Calculated properties

Q: What does DFT (LDA) give for AgHgF$_3$ (silver mercury fluoride) (No. 221)?
A: The E$_{form}$ is -1.27 eV per atom.

Q: What does MACE-MPA-0 (machine-learned potential) give for AuS (gold sulfide) (No. 225) (remark: doubtful: it includes the strain energy of another functional's geometry)?
A: The E$_{form}$ is 0.19 eV per atom.

Q: What does DFT (r2SCAN) give for CdHfRh$_4$Zn$_2$ intermetallic (No. 123)?
A: The E$_{form}$ is -0.61 eV per atom.

Task: estimate the LAK result for Ba$_6$K$_3$SbAs$_2$O$_3$ (No. 12) (remark: doubtful: it includes the strain energy of another functional's geometry).
Answer: E$_{form}$ -1.64 eV per atom